At the r²SCAN+U level, SrCrAmO4 (I4mm) shows a 2p orbital population per O atom (occupied states) of 5.0 and a mean energy of the filled oxygen 2p states measured from the valence band edge of -3.56 eV.

At the r²SCAN level, Sc3Co2IrSn3 (P-62m) shows a 3d orbital population per Sc atom (occupied states) of 1.9, a centre of gravity of the occupied Sc 3d states with respect to the Fermi energy of -1.90 eV, a 3d orbital population per Co atom (occupied states) of 7.9, a centre of gravity of the occupied Co 3d states with respect to the Fermi energy of -1.87 eV, a 5d orbital population per Ir atom (occupied states) of 8.2 and a centre of gravity of the occupied Ir 5d states with respect to the Fermi energy of -2.86 eV.

At the r²SCAN level, olivine-type CaYGaO₄ shows a 4d orbital population per Y atom (occupied states) of 1.1, a mean energy of the filled yttrium 4d states measured from the valence band edge of -1.87 eV, a 4s orbital population per Ga atom (occupied states) of 0.6, a mean energy of the filled gallium 4s states measured from the valence band edge of -6.10 eV, a 4p orbital population per Ga atom (occupied states) of 0.8 and a mean energy of the filled gallium 4p states measured from the valence band edge of -2.50 eV.

According to r²SCAN, PdAg6Au2 (C2/m) has a 4d orbital population per Pd atom (occupied states) of 9.6, a centre of gravity of the occupied Pd 4d states with respect to the Fermi energy of -2.08 eV, a 4d orbital population per Ag atom (occupied states) of 9.9, a centre of gravity of the occupied Ag 4d states with respect to the Fermi energy of -4.60 eV, a 5d orbital population per Au atom (occupied states) of 9.8 and a centre of gravity of the occupied Au 5d states with respect to the Fermi energy of -4.33 eV.

According to r²SCAN+rVV10, Sc₄MgSb₅ (Immm, No. 71) has a 3d orbital population per Sc atom (occupied states) of 1.8, a centre of gravity of the occupied Sc 3d states with respect to the Fermi energy of -1.81 eV, a 5s orbital population per Sb atom (occupied states) of 1.7, a centre of gravity of the occupied Sb 5s states with respect to the Fermi energy of -8.92 eV, a 5p orbital population per Sb atom (occupied states) of 4.1 and a centre of gravity of the occupied Sb 5p states with respect to the Fermi energy of -2.06 eV.

At the r²SCAN level, LiCaGaN₂ (P2₁/c, No. 14) shows a 4s orbital population per Ga atom (occupied states) of 0.8, a mean energy of the filled gallium 4s states measured from the valence band edge of -7.35 eV, a 4p orbital population per Ga atom (occupied states) of 1.0, a mean energy of the filled gallium 4p states measured from the valence band edge of -2.88 eV, a 2p orbital population per N atom (occupied states) of 4.6 and a mean energy of the filled nitrogen 2p states measured from the valence band edge of -1.86 eV.

According to r²SCAN, Ca₂AuGa₃ (Fmmm, No. 69) has a 5d orbital population per Au atom (occupied states) of 9.7, a centre of gravity of the occupied Au 5d states with respect to the Fermi energy of -4.78 eV, a 4s orbital population per Ga atom (occupied states) of 1.3, a centre of gravity of the occupied Ga 4s states with respect to the Fermi energy of -6.39 eV, a 4p orbital population per Ga atom (occupied states) of 2.6 and a centre of gravity of the occupied Ga 4p states with respect to the Fermi energy of -2.45 eV.

At the r²SCAN level, Ag5BiS5 (C2/m) shows a 4d orbital population per Ag atom (occupied states) of 9.8, a centre of gravity of the occupied Ag 4d states with respect to the Fermi energy of -3.81 eV, a 6s orbital population per Bi atom (occupied states) of 1.9, a centre of gravity of the occupied Bi 6s states with respect to the Fermi energy of -10.57 eV, a 6p orbital population per Bi atom (occupied states) of 2.2 and a 3p orbital population per S atom (occupied states) of 4.8.

According to r²SCAN+rVV10, KMgAsI₆ (P312, No. 149) has a 3p orbital population per K atom (occupied states) of 6.0, a mean energy of the filled potassium 3p states measured from the valence band edge of -12.81 eV, a 4s orbital population per As atom (occupied states) of 2.0, a mean energy of the filled arsenic 4s states measured from the valence band edge of -9.79 eV, a 4p orbital population per As atom (occupied states) of 2.7 and a 5p orbital population per I atom (occupied states) of 5.4.

According to r²SCAN+U, Ba₆Co₅O₁₅ (P1, No. 1) has a 5p orbital population per Ba atom (occupied states) of 5.9, a mean energy of the filled barium 5p states measured from the valence band edge of -10.97 eV, a 3d orbital population per Co atom (occupied states) of 7.0, a mean energy of the filled cobalt 3d states measured from the valence band edge of -3.45 eV, a 2p orbital population per O atom (occupied states) of 5.1 and a mean energy of the filled oxygen 2p states measured from the valence band edge of -2.45 eV.

At the r²SCAN level, Zr₂Pt₂Zn₃ (C2/m, No. 12) shows a 4d orbital population per Zr atom (occupied states) of 3.3, a centre of gravity of the occupied Zr 4d states with respect to the Fermi energy of -2.40 eV, a 5d orbital population per Pt atom (occupied states) of 9.0, a centre of gravity of the occupied Pt 5d states with respect to the Fermi energy of -3.94 eV, a 3d orbital population per Zn atom (occupied states) of 9.9 and a centre of gravity of the occupied Zn 3d states with respect to the Fermi energy of -7.46 eV.

At the r²SCAN+U level, KMnAlF₆ (Pnma, No. 62) shows a 3p orbital population per K atom (occupied states) of 6.0, a mean energy of the filled potassium 3p states measured from the valence band edge of -12.24 eV, a 3d orbital population per Mn atom (occupied states) of 5.1, a mean energy of the filled manganese 3d states measured from the valence band edge of -1.78 eV, a 3p orbital population per Al atom (occupied states) of 0.5 and a mean energy of the filled aluminum 3p states measured from the valence band edge of -6.12 eV.

At the r²SCAN+rVV10 level, ThBr₃Cl (C2/m, No. 12) shows a 6d orbital population per Th atom (occupied states) of 2.1, a 5f orbital population per Th atom (occupied states) of 0.6, a mean energy of the filled thorium 5f states measured from the valence band edge of -1.30 eV, a 4p orbital population per Br atom (occupied states) of 5.2, a mean energy of the filled bromine 4p states measured from the valence band edge of -1.69 eV and a 3p orbital population per Cl atom (occupied states) of 5.3.

According to r²SCAN, Li4Si2H (Cmmm) has a 3p orbital population per Si atom (occupied states) of 3.4, a centre of gravity of the occupied Si 3p states with respect to the Fermi energy of -2.94 eV, a 1s orbital population per H atom (occupied states) of 1.6 and a centre of gravity of the occupied H 1s states with respect to the Fermi energy of -5.05 eV.

According to r²SCAN, Ti5Ga2C3 (R-3m) has a 2p orbital population per C atom (occupied states) of 3.4 and a centre of gravity of the occupied C 2p states with respect to the Fermi energy of -3.36 eV.

At the r²SCAN level, AcB2O4Br (P-1) shows a 2p orbital population per O atom (occupied states) of 4.8, a mean energy of the filled oxygen 2p states measured from the valence band edge of -4.06 eV, a 4p orbital population per Br atom (occupied states) of 5.3 and a mean energy of the filled bromine 4p states measured from the valence band edge of -1.26 eV.

At the r²SCAN level, ErAl₃C₃ (P6₃/mmc, No. 194) shows a 5d orbital population per Er atom (occupied states) of 2.0, a 3p orbital population per Al atom (occupied states) of 1.5, a 2p orbital population per C atom (occupied states) of 3.8 and a mean energy of the filled carbon 2p states measured from the valence band edge of -2.99 eV.

According to r²SCAN, La2AgAu2 (P4/mbm) has a 5d orbital population per Au atom (occupied states) of 9.5 and a centre of gravity of the occupied Au 5d states with respect to the Fermi energy of -5.18 eV.

According to r²SCAN, Ba8In2Bi (C2/m) has a 6s orbital population per Bi atom (occupied states) of 1.9, a centre of gravity of the occupied Bi 6s states with respect to the Fermi energy of -10.60 eV, a 6p orbital population per Bi atom (occupied states) of 4.8 and a centre of gravity of the occupied Bi 6p states with respect to the Fermi energy of -2.18 eV.

According to r²SCAN, Zr₃CTe (Cmcm, No. 63) has a 4d orbital population per Zr atom (occupied states) of 3.1, a centre of gravity of the occupied Zr 4d states with respect to the Fermi energy of -2.53 eV, a 2p orbital population per C atom (occupied states) of 3.3, a centre of gravity of the occupied C 2p states with respect to the Fermi energy of -3.42 eV, a 5s orbital population per Te atom (occupied states) of 1.6 and a centre of gravity of the occupied Te 5s states with respect to the Fermi energy of -13.23 eV.

At the r²SCAN+rVV10 level, ZnScInTe₃ (P2₁/m, No. 11) shows a 5p orbital population per In atom (occupied states) of 1.1, a 5s orbital population per Te atom (occupied states) of 1.8, a mean energy of the filled tellurium 5s states measured from the valence band edge of -11.37 eV, a 5p orbital population per Te atom (occupied states) of 4.7 and a mean energy of the filled tellurium 5p states measured from the valence band edge of -2.80 eV.

At the r²SCAN level, Na₂PdPb (C2/m, No. 12) shows a 4d orbital population per Pd atom (occupied states) of 9.4, a centre of gravity of the occupied Pd 4d states with respect to the Fermi energy of -2.57 eV, a 6s orbital population per Pb atom (occupied states) of 1.7, a centre of gravity of the occupied Pb 6s states with respect to the Fermi energy of -8.77 eV, a 6p orbital population per Pb atom (occupied states) of 3.2 and a centre of gravity of the occupied Pb 6p states with respect to the Fermi energy of -1.89 eV.

At the r²SCAN level, YZrNi₄Ga₂ (P6̄m2, No. 187) shows a 4s orbital population per Ga atom (occupied states) of 1.2, a centre of gravity of the occupied Ga 4s states with respect to the Fermi energy of -7.24 eV, a 4p orbital population per Ga atom (occupied states) of 2.6 and a centre of gravity of the occupied Ga 4p states with respect to the Fermi energy of -3.09 eV.

At the r²SCAN level, Pd4Pt4Al (I4/mmm) shows a 4d orbital population per Pd atom (occupied states) of 9.3, a centre of gravity of the occupied Pd 4d states with respect to the Fermi energy of -2.96 eV, a 5d orbital population per Pt atom (occupied states) of 9.0, a centre of gravity of the occupied Pt 5d states with respect to the Fermi energy of -3.16 eV, a 3p orbital population per Al atom (occupied states) of 2.0 and a centre of gravity of the occupied Al 3p states with respect to the Fermi energy of -4.25 eV.